CHCO(a) → CHC(a) + O(a) on the Cu(111) facet was studied in harmonic transition-state theory on RPBE//rev-vdW-DF2, where its log10(k1/s⁻¹), forward step, T = 200 °C equals -16.5, its log10(k1/s⁻¹), forward step, T = 300 °C equals -11.6, its log10(k1/s⁻¹), forward step, T = 400 °C equals -8.1 and its log10 kb (s⁻¹ per site, unit coverages) at 300 °C equals 1.5.

Within r2SCAN+rVV10, P42/nmc tetragonal Hf0.5Zr0.5O2, Y on 6.25% of cation sites, compensating O vacancies on 1.56% of O sites (εxx = εyy = -2% referred to the polar phase's (001) plane, this phase's own lowest-energy orientation, one SQS realization, Hf15Zr15Y2O63) (remark: not checked against measurements) is found to have an orientationally averaged ε∞ of 4.89.

HCN(a) → CH(a) + N(a) on the Ni(111) facet was studied in rev-vdW-DF2 (remark: not checked against measurements), where its reaction energy relative to isolated adsorbed species, without coadsorbate interactions equals 0.06 eV.

The H-vacancy pair (H_i–Vac_Ge) in diamond-cubic germanium (Fd-3m) (spin magnetic moments of 1 and 0 μB in charge states 0 and -1, respectively) was studied in HISS (remark: the spin is unsure; this method missed its lab check), where its E(0/-) - E_VBM equals 0.40 eV and its E_CBM - E(0/-) equals 0.66 eV.

wurtzite AlN containing 33.3 at.% indium relative to total cations ((0001) film, εxx = εyy = +1%, single SQS cell (Al32In16N48)) was studied in LDA (remark: not checked against measurements), where its c-axis longitudinal speed of sound under open-circuit conditions equals 8.21 km s⁻¹.

Interstitial N in zinc-blende InSb (F-43m) was studied in DD-RSH-CAM, where its shortest N–Sb bond length, q = +1 equals 2.05 angstrom and its shortest N–Sb bond length, q = 0 equals 2.00 angstrom.

Within transition-state theory on ωB97M-V//r2SCAN+rVV10, the reaction Ru(chd)(CO)2* + H2 → Ru(chd)(CO)(H2)* + CO (with the co-reactant's H-H bond parted) on amorphous SiO2 with 4.1 OH per nm², carrying the product of Ru(chd)(CO)3 → Ru(chd)(CO)2* + CO (1.45 nm² slab cell, gas phase at 10 Pa) (remark: not checked against measurements; a higher saddle may lie on the way; one patch of a glass that a learned potential made; the precursor's own reaction is doubtful; the slab has a lower form) is found to have a log10(r_net / s⁻¹) per site at 150 °C, competing reactions neglected of -10.9, a log10(r_net / s⁻¹) per site at 250 °C, competing reactions neglected of -8.1, a log10(r_net / s⁻¹) per site at 350 °C, competing reactions neglected of -6.3 and a log10(r_net / s⁻¹) per site at 450 °C, competing reactions neglected of -5.0.

Within r2SCAN-D4//ωB97X-D3(BJ), the gas-phase dissociative electron attachment e⁻ + ZnMe(nBu) → ZnMe + nBu⁻ (remark: not checked against measurements) is found to have a 0 K thermochemical threshold energy of 2.89 eV.

HfRuP (P-62m) (crystal structure from r2SCAN) was studied in r2SCAN with spin–orbit coupling + Boltzmann transport with a constant mean free path (remark: the same calculation in r2SCAN missed its lab check; a component's sign depends on the scattering that is assumed; so anisotropic that a polycrystal's value can lie far from the mean), where its normal Hall coefficient at 295 K (low field along a, negative for n-type conduction) equals 0.319 ×10⁻¹⁰ m³/C, its low-field ordinary Hall coefficient RH at 295 K for B ∥ c equals 20.0 ×10⁻¹⁰ m³/C and its direction-averaged ordinary low-field Hall coefficient RH at 295 K (negative for electrons) equals 6.88 ×10⁻¹⁰ m³/C.

Within PBEsol, B-doped zinc-blende AlN (12.5% of cations replaced) (stress-free, Al42B6N48 SQS supercell, one configuration) (remark: not checked against measurements) is found to have a lattice constant a of 4.285 angstrom.

gaseous TiEtCl2 (name: dichloro(ethyl)titanium) was studied in B2GP-PLYP-D3(BJ)//ωB97X-D3(BJ) (remark: not checked against measurements), where its vertical ionisation energy (VIE) equals 7.66 eV, its adiabatic ionization energy (AIE) equals 7.45 eV, its EA_v equals 0.75 eV, its AEA (anion rearranges) equals 1.38 eV and its vertical detachment energy of the isomerized anion equals 1.81 eV.

Within vdW-DF2, AlCl3 adsorbed on bare Au(111) (coverage 0.86 per nm², intact) (remark: the real surface's reconstruction is left out) is found to have a min. d(Al–Au), adsorbate Al to surface Au of 2.63 angstrom.

An O self-interstitial in beta-gallium sesquioxide (charge -2, Cs symmetry, atom: the defect's O, with 4 Ga and 3 O as neighbours) was studied in r2SCAN, where its highest single-atom vibrational wavenumber with all other atoms frozen equals 520 cm⁻¹, its Einstein wavenumber along the intermediate principal axis (all other atoms fixed) equals 465 cm⁻¹, its Einstein wavenumber along the softest principal axis (all other atoms fixed) equals 401 cm⁻¹ and its ωE (stiffest axis, all other atoms clamped, 80-site cell, 1 k-point) equals 515 cm⁻¹.

P substituting for Al at the metastable form of the coincidence interface of IrAl(110) with O-terminated α-quartz SiO2(0001) (one solute atom per 1.27 nm², matched at 10:6 surface cells, rotated by 0°, SiO2 strained by 1.4% and -0.6%) was studied in RPBE (remark: not checked against measurements; an idealized interface, with no sites tried inside the SiO2; the partner has distorted; the clean interface may be only metastable), where its lowest segregation energy, referenced to a substitutional site in bulk IrAl (negative values favour segregation) equals -2.46 eV.

Within RPA@PBEsol//r2SCAN+rVV10, the reaction HBr(g) → HBr(surface, split or whole) on previously adsorbate-free (110) face of InP loaded with 2.0 HBr per square nanometer (surface unit cell of 1.47 nm²) (remark: r2SCAN+rVV10 missed its lab check on metals) is found to have a cumulative average reaction energy up to this coverage, starting from zero of -1.68 eV.

the homogeneous gas reaction in which Ir(CH2CHCH2)(CO)2 oxidatively adds HCl to afford IrH(CH2CHCH2)Cl(CO)2 was studied in ωB97X-D3(BJ), where its atomic charge of Ir in the first reactant from Hirshfeld population analysis equals 0.00 e, its bond distance d(Cl–H) (reactant 2, reacting bond) equals 1.28 angstrom, its Mayer bond order of the reacting Cl-H bond in the second reactant equals 0.99 and its net atomic charge of Cl in the second reactant from Hirshfeld analysis equals -0.13 e.

Within HSE06 on r2SCAN geometries, an H atom (of a hydroxyl; nearest O at 0.985 and 1.73 Å; its O has Zn at 1.98 Å (which has 5 O), In at 2.06 Å (5 O)) at interstitial H (charge +1; as a hydroxyl; nearest metals Zn at 2.5 Å, In at 2.5 Å, In at 2.6 Å, Ga at 2.7 Å and In at 3.1 Å) in amorphous In-Ga-Zn oxide (In:Ga:Zn = 2:1:1) (remark: such values missed their lab check, which had only other elements; a learned potential made the glass) is found to have a ²H C_Q of 0.226 MHz and an asymmetry parameter η of the electric field gradient tensor of 0.10.

Within r2SCAN, an In atom (bonded to 6 O at 2.08 to 2.27 Å) in amorphous 3:1:1 indium-gallium-zinc oxide (defect-free quenched configuration #1) (remark: such values missed their lab check, which had only other elements; a learned potential made the glass) is found to have a ¹¹⁵In quadrupole coupling C_Q (eQV_zz/h) of 102 MHz and an asymmetry parameter η of the electric field gradient tensor of 0.50.

MeSH adsorbed on Si(100)-(2×1), with one OH and one H on each dimer, and every OH on the same side of the row (molecular adsorption, coverage 0.85 nm⁻²) was studied in RPBE-D3//r2SCAN+rVV10 (remark: not checked against measurements), where its adsorption energy, defined as E(adsorbate/surface) − E(surface) − E(free adsorbate) equals -0.47 eV.

H interstitial in 3:1:2 (In:Ga:Zn) amorphous In-Ga-Zn oxide (model 2 (168 atoms/cell)) was studied in HISS (remark: a learned potential made the glass; the activation energy is too high, to judge by measurements; the highest saddle's energy is only estimated), where its activation energy for long-range migration out of the deepest trap site, charge +1 equals 1.42 eV.

the gas-phase reaction Si3H8 + H2O → SiH(SiH3)2(OH) + H2 was studied in ωB97M(2)//PBE0-D3(BJ) (remark: not checked against measurements; the barrier from the reactants' complex may be much higher), where its Δ‡H (one step, 298 K, from separated reactants) equals 154.8 kJ mol⁻¹.

a 3-atom Cu cluster on Mo(110) (lowest form found, unreacted with the surface) was studied in RPBE (remark: the same calculation in r2SCAN+rVV10 missed its lab check), where its average adatom–adatom binding energy per atom of the cluster, isolated-adatom reference (positive = attractive) equals 0.12 eV, its detachment energy of one atom to an isolated adatom equals 0.21 eV, its ΔE per atom relative to bulk metal equals -0.03 eV and its energy released per atom on forming the adsorbed cluster from free gas-phase atoms (positive if exothermic) equals 3.07 eV.

gaseous (SiF3)2O (name: hexafluorodisiloxane) was studied in ωB97M-V//ωB97X-D3(BJ) (remark: the ion is at best metastable), where its contribution of silicon 3s atomic orbitals to the molecular orbital holding the excess electron in the relaxed anion equals 34 %, its contribution of silicon 3p atomic orbitals to the molecular orbital holding the excess electron in the relaxed anion equals 28 %, its contribution of fluorine 2p atomic orbitals to the molecular orbital holding the excess electron in the relaxed anion equals 14 %, its contribution of oxygen 2p atomic orbitals to the molecular orbital holding the excess electron in the relaxed anion equals 12 %, its excess-electron orbital weight outside the occupied free-atom shells (relaxed anion) equals 10 % and its r_rms of the extra electron's orbital in the relaxed anion equals 1.7 angstrom.

Within transition-state theory with Eckart tunneling on PW6B95-D3(BJ)//ωB97X-D3(BJ), the gas-phase abstraction reaction of PtF6 with CH3 to give PtF5 and CH3F (remark: not checked against measurements; spin-contaminated; part of the path wasn't followed, so the barrier may be higher; overstated, as the saddle lies below the reactants; the pair may be trapped as a complex; strong spin-orbit coupling is left out) is found to have a log10 k_HPL at 100 °C (k in cm³/molecule/s) of -9.2, a log10 k_HPL at 200 °C (k in cm³/molecule/s) of -9.2, a log10 k_HPL at 300 °C (k in cm³/molecule/s) of -9.1 and a log10 k_HPL at 400 °C (k in cm³/molecule/s) of -9.1.

The reaction Si-C + HCl → Si-Cl + H-C of one molecule with one Si-C bond in organosilicate glass (SiCOH) with CH2 as a quarter of its bridges (modelled as Si32C16O48H32) (at one 1.86 Å bond picked as typical, with the attacked Si bonded to 2 O and 2 C, and the leaving C to 2 H and 2 Si at angles of 107°, 110° and 115° to the bond) was studied in r2SCAN+rVV10 (remark: this method missed its lab check on reaction energies; the glass is a bond-switching model), where its ΔG of reaction at 25 °C, 1 bar per gas equals 0.88 eV, its ΔG of reaction at 400 °C, 1 bar per gas equals 1.47 eV and its ΔG of reaction at 900 °C, 1 bar per gas equals 2.24 eV.

Within PBEsol, off-center C_Mo in Mo3Al (Pm-3n) (remark: not checked against measurements) is found to have a ΔEf relative to the most stable C site (Mo-rich limit set by E_f = 0 for a native defect) of 1.84 eV, a ΔEf relative to the most stable C site (Al-rich limit set by E_f = 0 for a native defect) of 1.16 eV and a ΔEf relative to the most stable C site (midpoint chemical potentials) of 1.50 eV.

TiCl3 adsorbed on Si/Ti-terminated C54-TiSi2(131) (axes a < b < c) was studied in detailed balance with unit sticking on rev-vdW-DF2 (remark: this method missed its lab check on binding energies), where its log10 of the desorption rate constant in s⁻¹ at 200 °C equals -28.2, its log10 of the desorption rate constant in s⁻¹ at 300 °C equals -20.2 and its log10 of the desorption rate constant in s⁻¹ at 400 °C equals -14.6.

Within r2SCAN, the 10 non-hydroxyl O atoms (those within 4 Å of the defect) at interstitial H (charge -1; as a hydroxyl; nearest metals In at 2.5 Å, Zn at 2.7 Å, Zn at 2.7 Å, Zn at 2.7 Å and Zn at 2.7 Å) in amorphous 1:1:4 indium-gallium-zinc oxide (remark: not checked against measurements; a learned potential made the glass; metals trap two of the electrons, and in HSE06 such forms are almost never as stable as charge +1; includes a lasting rearrangement of the glass; without the cell's charged background, about 0.2 eV higher per unit of positive charge) is found to have a mean O 1s binding energy shift in the initial-state approximation, relative to the same atoms without the defect of -0.21 eV.

Within r2SCAN, substitutional Mo on the Co site in ε-cobalt monosilicide (remark: not checked against measurements) is found to have a trace of the relaxation volume tensor of 11.1 Å³, a solute local moment of 0.1 μB, a ΔM_tot (defective minus pristine cell) of 2.4 μB, a formation energy sensitivity to equibiaxial tensile strain in the (001) plane, ∂E_form/∂ε of -210 meV/% and a strain derivative of the defect formation energy under uniaxial tension along [100] of -76 meV/%.

Within r2SCAN with HSE06 band edges, substitutional Ni on the B site in c-boron nitride (remark: a further charge may be stable; this method missed its lab check) is found to have a minimum stable charge state of -2 e.

Within HISS, the H-C pair (H_i–C_O) in monoclinic hafnium(IV) oxide (P21/c) (O site surrounded by 3 Hf atoms averaging 2.08 Å away, m_tot(q = +3) = 0 μB, m_tot(q = +2) = 1 μB, q = +3 not in its ground-state configuration) (remark: it has rearranged away from the named sites; one charge is never the lowest (negative U); the host also self-traps holes; such values missed their lab check) is found to have a photon energy of vertical emission on hole capture at charge +2, if radiative of 0.58 eV.

Within LAK on r2SCAN geometries, InP:Ge (F-43m, [Ge] = 1.2×10²¹ cm⁻³, 6.25% of the In sublattice) (neutral dopants in a periodic supercell, lattice constants fixed at the undoped r2SCAN+rVV10 values, without SOC) (remark: not checked against measurements; its carriers are neither clearly free nor bound; the conduction band edge is ill-defined) is found to have a doping-induced shift of the lowest sublevel of the split conduction band edge (majority spin) of -0.443 eV, a spectral weight of the lowest sublevel of the split conduction band edge (majority spin) of 71 %, a change in energy on doping of the second-lowest component of the split majority-spin conduction band edge of 0.630 eV and a spectral weight of the second-lowest level into which the conduction band edge splits (majority spin) of 27 %.